First-principles data

Q: What does DFT-LDA give for an SnS-type monolayer of PbSnSeTe (Sn and Se above, Pb and Te below) (relaxed from a polar start) (remark: not checked against measurements)?
A: The armchair lattice parameter a_ac is 4.482 Å, the lattice parameter (zigzag) is 4.351 Å, the vertical distance between the topmost and bottommost atoms is 2.97 Å, the armchair-axis polar displacement δ of the metal atoms is 0.218 Å, the 2D polarisation P_∥ parallel to the layer is 182 pC/m and the electrostatic potential difference (top vacuum minus bottom vacuum) is -0.282 V.